First-principles data

crystal	system	method	remark	mean bond distance of the stretching bonds [angstrom]
α-cristobalite SiO2(101) slab bearing 4.9 single silanols (≡Si-OH) per square nanometer of surface	band of the antisymmetric C-H stretch of CH3 bonded to O (6 modes per cell) at the reacting site after the step Hf-O-H* + Ti(OMe)4 → Hf-O-Ti(OMe)3* + MeOH (earlier: HfCl4 binds at O-H and loses Cl as HCl, then H2O replaces the grafted group's Cl with OH, releasing HCl (three times)), supercell cross-section 1.6 nm²	PBEsol	the product may have lower forms	1.105